GeSn4SiN8 (space group Pm) by HSE06@PBE -> calculated energy gap 1.86 eV
SnZrS<sub>4</sub> (space group No. 10), sheet, 2-layer stack by DFT-HSE06 -> calculated energy gap 1.01 eV
Ag2CuAl9 (space group P4/mmm), Si substituting for Al (site 2 of 4), 1 in 36 by PET-MAD-S 1.6 (machine-learned potential) -> ΔE<sub>sub</sub> 0.70 eV
ordered YZn<sub>0.5</sub>Hg<sub>0.5</sub> (space group No. 225) by DFT-PBE -> atomic volume 24.5 Å³ per atom